Calculated properties

We ran rVV10 on C$_{26}$H$_{12}$S$_8$ in P-1, no. 2 (external pressure of 2 GPa) (remark: doubtful) and found that its effective mass of electrons is 1.85 m_0.